near-interfacial V_O defect containing 2 added H atoms, a-HfO2 on a-Al2O3, a-Al2O3 side of interface 1, d = 0.1 Å by TASK (remark: one site in one model; includes a wider rearrangement of the stack; the same calculation in HSE06 missed its lab check) -> (+2/0) charge transition level above the a-HfO2 VBM 3.02 eV
near-interface oxygen vacancy in a-HfO2/a-SiO2, a-SiO2 side of interface 1, d = 5.5 Å by r²SCAN (remark: one site in one model; a metastable level in HSE06; the same calculation in HSE06 missed its lab check) -> (+2/+1) charge transition level above the a-HfO2 VBM 1.14 eV, (+1/0) charge transition level above the a-HfO2 VBM 0.11 eV
zinc on the hafnium site near the interface of a-HfO2 on a-InGa3Zn2O8, site in the amorphous HfO2 film, 2.5 Å off interface 2, CN = 6 (O) by HSE (remark: one site in one model; includes a wider rearrangement of the stack; involves a charge at which the stack's own anions bond to each other; not converged with the cell's size; this method missed its lab check) -> (0/-2) charge transition level above the a-HfO2 VBM 1.68 eV, thermodynamic transition level (0/-2), energy below the conduction band minimum of amorphous HfO2 3.88 eV
nitrogen on the oxygen site near the interface of a-HfO2 on a-In3GaZn2O8, 2.6 Å deep in the a-In3GaZn2O8 layer measured from interface 1, bonded to 3 In and 1 Zn by HSE (remark: one site in one model; the glass itself may hold the carrier; includes a wider rearrangement of the stack; not converged with the cell's size; its depth differs with its charge; this method missed its lab check) -> (+4/-1) charge transition level above the a-HfO2 VBM 2.10 eV, thermodynamic transition level (+4/-1), energy below the conduction band minimum of amorphous HfO2 3.46 eV